monoclinic BiIn2LaSe4 (P2/m), neutral In vacancy (site 2 of 2), 32-atom simulation cell, with respect to the elemental phases by DFT-HSE06 (remark: doubtful: it includes the strain energy of another functional's geometry) -> defect formation enthalpy ΔHf 0.71 eV
trigonal ScRbS2O8 (P-3), neutral interstitial H, 36-atom simulation cell, with respect to the elemental phases by DFT (LDA) (remark: doubtful: it includes the strain energy of another functional's geometry) -> defect formation enthalpy ΔHf 2.25 eV